Calculated properties

Q: What does r2SCAN meta-GGA give for a magnesium-on-tantalum substitution in trigonal TaSi₂ [P3₂12, #153] (1 out of 9)?
A: The substitution energy E_sub is 2.79 eV.

Task: estimate the DFT-LDA result for a silicon-on-germanium substitution (site 1 of 3) in tetragonal La₂Cu₄Ge₃As [P4mm, #99] (1 out of 9) (remark: doubtful: it includes the strain energy of another functional's geometry).
Answer: substitution energy E_sub -0.10 eV